We ran GW (G0W0 from PBE) on ScInAl2N4 (space group P4mm) (on the lattice of ScGaAl2N4) and found that its theoretical E_gap is 1.47 eV.